When a monoclinic Ni2HoB2(0 1 0) slab [C2/c, monoclinic] (spin-restricted) is calculated with DFT-r2SCAN, the work function is 3.8 eV. When a tetragonal Sn2Pd(1 1 2) slab [I4/mcm, tetragonal] is calculated with DFT-r2SCAN, the work function is 4.4 eV. When a rhombohedral AlW3Hf2(02-21) slab [R-3m, rhombohedral] is calculated with DFT-r2SCAN, the work function is 4.2 eV. We ran DFT-r2SCAN on a monoclinic IrW4B4(1 1 2) slab [C2/m, monoclinic] and found that its work function is 4.9 eV. We ran DFT-r2SCAN on a trigonal Pt2Zr4C3(0001) slab [P-3m1, trigonal] and found that its work function is 4.3 eV. When an orthorhombic W3Ti(1 0 3) slab [Immm, orthorhombic] is calculated with DFT-r2SCAN, the work function is 3.9 eV. We ran DFT-r2SCAN on a hexagonal Cr2Ti3Ge3(10-11) slab [P6_3/mcm, hexagonal] and found that its work function is 3.9 eV. We ran r2SCAN+rVV10 on the (111) surface of Nb3V [Fm-3m] and found that its work function is 3.8 eV. We ran DFT-r2SCAN on a hexagonal Ru3ReLu2(10-12) slab [P6_3/mmc, hexagonal] and found that its work function is 3.6 eV. When an orthorhombic Be3Ir4V(0 0 1) slab [Pmmn, orthorhombic] is calculated with DFT-r2SCAN, the work function is 5.2 eV. We ran DFT-r2SCAN on an orthorhombic Cu2Ni3Sc(1 0 0) slab [Cmmm, orthorhombic] (spin-restricted) and found that its work function is 4.4 eV. We ran DFT-r2SCAN on a cubic Al16Mg13(1 1 0) slab [I-43m, cubic] and found that its work function is 3.8 eV.